CsO3Ru (No. 187), transition: Néel; PBE force theorem; force-theorem Weiss temperature: -152 K; energy width of the spin-wave dispersion within the force-theorem approach: 306 meV; magnon velocity from the magnetic force theorem: 146.5 km/s
CaF3Li (No. 62); r2SCAN; modulus of rigidity: 44 GPa; modulus of elasticity: 110 GPa
Cl8CoLi6 (No. 225); r2SCAN; density: 2.39 g/cm³; energy relative to competing phases: 1 meV/atom; atomization energy per atom: 3.50 eV atom⁻¹
CrFe2O6 (No. 24); PBE; formation energy: -1.44 eV atom⁻¹
Bi2CuO2Br3 (Cmcm); vdW-DF3-opt2; density: 7.14 g/cm³; energy relative to competing phases: 31 meV/atom
Al2BaO7Sb2 (No. 155); r²SCANh; V/N: 17.1 Å³/atom
Ag2O2Zn (No. 92); HSE06; calculated bandgap energy: 1.31 eV
CaN2OSc2 (No. 139); r2SCAN; modulus of rigidity: 127 GPa; modulus of elasticity: 304 GPa